Q: What does r2SCAN+rVV10 give for ScTeCl (Pmmn)?
A: The net magnetic moment μ is 0.00 μ_B/atom.